Simulation summary

Ga2PdLi (Fm-3m, #225), (110) face, slab thickness = 4.4 Å by rev-vdW-DF2 → work function 4.11 eV
δ-tungsten mononitride, (11-20) face, slab thickness = 4.3 Å by rev-vdW-DF2 → work function 4.69 eV; vs experimental value: WN (phase not stated): work function 5 eV
α-VSr2O4, (001) face, slab thickness = 6.3 Å by r²SCAN+rVV10 → work function 1.96 eV
PbTl, (11-20) surface slab, ~10 Å slab cut parallel to {110} of the cubic parent structure, with In occupying the outermost Pb sites by LDA → work function 4.12 eV